First-principles data

Within WC, RaHg2P2 (radium mercury phosphide) [P-3m1] is found to have a density of electronic states g(E) within roughly 0.2 eV on either side of the Fermi level of 0.074 states/eV per atom. Within OFR2, the W-Co compound WCo7 [Fm-3m] is found to have a density of electronic states g(E) within roughly 0.2 eV on either side of the Fermi level of 0.870 states/eV per atom, a spin polarization near the Fermi level of -71.16 % and a maximum site-projected spin moment of 2.021 μ_B. Within DFT (PBEsol), La2OsRhSi4 (lanthanum osmium rhodium silicide) [Amm2] is found to have a density of electronic states g(E) within roughly 0.2 eV on either side of the Fermi level of 0.453 states/eV per atom. Within DFT (PBEsol), EuGe2-type barium disilicide (-1% uniaxial strain along [1-100]) is found to have a density of electronic states g(E) within roughly 0.2 eV on either side of the Fermi level of 0.358 states/eV per atom, a mean Fermi velocity ⟨v_F⟩ of 5.954 10⁵ m/s, a strain energy per atom of 0.766 meV per atom and a uniaxial stress (tension positive) of -0.934 GPa. the Ta-Al compound TaAl8 [I4/mmm] (on the lattice of CrAl8) was studied in PBEsol+SOC, where its density of electronic states g(E) within roughly 0.2 eV on either side of the Fermi level equals 0.536 states/eV per atom. the Cr-Ir-Cu compound Cr2Ir3Cu [P4/mmm] was studied in DFT (PBEsol), where its density of electronic states g(E) within roughly 0.2 eV on either side of the Fermi level equals 0.910 states/eV per atom. Within r2SCAN+SOC, the Ti-Mo-Al compound Ti3MoAl2 [Cmmm] (on the lattice of Ti3MoGa2) is found to have a density of electronic states g(E) within roughly 0.2 eV on either side of the Fermi level of 0.404 states/eV per atom. the Rh-Co compound Rh2Co3 [Fmmm] was studied in DFT (PBEsol), where its density of electronic states g(E) within roughly 0.2 eV on either side of the Fermi level equals 1.635 states/eV per atom, its spin polarization near the Fermi level equals -49.38 % and its maximum site-projected spin moment equals 1.793 μ_B. Within PBEsol+SOC, the Ba-Sc-Pt compound Ba3ScPt4 [P4/mmm] is found to have a density of electronic states g(E) within roughly 0.2 eV on either side of the Fermi level of 0.320 states/eV per atom. Within r2SCAN meta-GGA, Y3CuSe6 (yttrium copper selenide) [P-1] (+1% uniaxial strain along [001]) is found to have a density of electronic states g(E) within roughly 0.2 eV on either side of the Fermi level of 0.183 states/eV per atom, a strain energy per atom of 0.528 meV per atom and a uniaxial stress (tension positive) of 0.572 GPa. the W-Ni compound WNi3 [P63/mmc] (+3.6% biaxial strain in the (11-20) plane, other dimensions held) was studied in v2-sregTM, where its density of electronic states g(E) within roughly 0.2 eV on either side of the Fermi level equals 0.930 states/eV per atom. Within r2SCAN meta-GGA, the Y-Pd compound Y3Pd [Cmcm] (at 6 GPa) is found to have a density of electronic states g(E) within roughly 0.2 eV on either side of the Fermi level of 1.040 states/eV per atom. Within HSE06 hybrid DFT, the Al-Co compound Al4Co5 [I4/mmm] (on the lattice of Fe4Co5) is found to have a density of electronic states g(E) within roughly 0.2 eV on either side of the Fermi level of 0.155 states/eV per atom and a maximum site-projected spin moment of 1.903 μ_B. Within OFR2, the Au-In compound Au5In [P-62m] is found to have a density of electronic states g(E) within roughly 0.2 eV on either side of the Fermi level of 0.298 states/eV per atom. the Dy-Ru-Ni compound DyRuNi [Imma] (-1.2% biaxial strain in the (100) plane) was studied in DFT (PBEsol) (remark: doubtful: the cells may be in different spin or electronic states, so their differences needn't come from the stated change), where its density of electronic states g(E) within roughly 0.2 eV on either side of the Fermi level equals 2.795 states/eV per atom, its spin polarization near the Fermi level equals -71.83 %, its maximum site-projected spin moment equals 4.711 μ_B and its strain energy per atom equals 9.268 meV per atom. Hf2ZrTiN4 (hafnium zirconium titanium nitride) [C2/m] (+2% uniaxial strain along [100], other dimensions held) was studied in DFT (PBEsol), where its density of electronic states g(E) within roughly 0.2 eV on either side of the Fermi level equals 0.362 states/eV per atom, its strain energy per atom equals 5.740 meV per atom and its uniaxial stress (tension positive) equals 8.889 GPa. La2Ni4AuSi3 [P-4m2] was studied in vdW-DF3-opt2, where its density of electronic states g(E) within roughly 0.2 eV on either side of the Fermi level equals 0.688 states/eV per atom. the Mg-Sc-Pd-Ni compound MgScPdNi [F-43m] was studied in r2SCAN-L, where its density of electronic states g(E) within roughly 0.2 eV on either side of the Fermi level equals 0.650 states/eV per atom and its mean Fermi velocity ⟨v_F⟩ equals 5.363 10⁵ m/s. Within r2SCAN meta-GGA, the Hf-Pd-Pt-Al compound HfPdPtAl [F-43m] is found to have a density of electronic states g(E) within roughly 0.2 eV on either side of the Fermi level of 0.500 states/eV per atom and a mean Fermi velocity ⟨v_F⟩ of 5.384 10⁵ m/s. PtPdHgIn [Pmmm] was studied in DFT-LDA, where its density of electronic states g(E) within roughly 0.2 eV on either side of the Fermi level equals 0.449 states/eV per atom and its mean Fermi velocity ⟨v_F⟩ equals 6.578 10⁵ m/s. Within vdW-DF-cx, Co4Fe2GeSi3 [Pmm2] is found to have a density of electronic states g(E) within roughly 0.2 eV on either side of the Fermi level of 0.779 states/eV per atom, a spin polarization near the Fermi level of -29.24 % and a maximum site-projected spin moment of 1.966 μ_B. Within HSE06 hybrid DFT, Ca2LiZn3Al4 [P-4m2] (remark: doubtful) is found to have a density of electronic states g(E) within roughly 0.2 eV on either side of the Fermi level of 0.327 states/eV per atom. Sc4PtCo2Ga [R-3m] was studied in r2SCAN+rVV10, where its density of electronic states g(E) within roughly 0.2 eV on either side of the Fermi level equals 0.373 states/eV per atom, its spin polarization near the Fermi level equals 14.83 % and its maximum site-projected spin moment equals 1.550 μ_B. Within DFT-LDA, PtS3SeTa [P3m1] is found to have a density of electronic states g(E) within roughly 0.2 eV on either side of the Fermi level of 0.362 states/eV per atom.